Computed values

crystal	symmetry	method	remark	result
Zn₂SnO₄ (zinc orthostannate)	Pbam, No. 55	DFT-HSE06	-	calculated minimum direct band gap 3.21 eV; calculated E_gap with SO coupling 3.18 eV
MgHg₂ZnTe₄	I-42m, No. 121	DFT-HSE06	-	calculated minimum direct band gap 1.21 eV
MgZnSeS	P3m1, No. 156	DFT-HSE06	-	calculated minimum direct band gap 3.09 eV
AlSiCN	P3m1, No. 156	DFT-HSE06	-	calculated minimum direct band gap 5.41 eV; crystallographic density Dx 3.25 g/cm^3; formation energy with respect to competing phases 35 meV per atom
RbErZnTe₃	Cmcm, No. 63	DFT-HSE06	4f levels left out	calculated minimum direct band gap 2.10 eV; calculated E_gap with SO coupling 1.87 eV
Cu₅Cr₂O₁₀	P-1, No. 2	r²SCAN+U	-	calculated minimum direct band gap 0.58 eV
Cs₂HfSe₃	Cmcm, No. 63	DFT-HSE06	-	calculated minimum direct band gap 2.37 eV; calculated E_gap with SO coupling 2.34 eV
Er₂NpO₆	P4₂/mnm, No. 136	r²SCAN+U	4f levels left out	calculated minimum direct band gap 2.78 eV
HoSbTe₃	R-3m, No. 166	DFT-HSE06	4f levels left out	calculated minimum direct band gap 1.08 eV; calculated E_gap with SO coupling 0.61 eV
Pr₃NbO₄Br₆	P6₃/m, No. 176	DFT-HSE06	4f levels left out	calculated minimum direct band gap 3.54 eV
Ag₂HgGeTe₃S	P1, No. 1	DFT-HSE06	-	calculated minimum direct band gap 1.08 eV
perovskite bismuth indate	Pna2₁, No. 33	DFT-HSE06	-	calculated minimum direct band gap 4.37 eV; crystallographic density Dx 8.71 g/cm^3